Calculated properties

Task: estimate the LAK on r2SCAN geometries result for a Ga atom (bonded to 4 O; 2.28 Å from the defect) at interstitial H (charge -1; as H on metal; nearest metals Ga at 1.6 Å, Ga at 2.3 Å, In at 2.5 Å, Ga at 3.0 Å and Ga at 3.2 Å) in a-InGaZnO<sub>4</sub> (cooling rate 270 K/ps) (remark: such values missed their lab check; a learned potential made the glass; usually not the lowest form at this charge).
Answer: C_Q (e²qQ/h) of ⁷¹Ga 24.3 MHz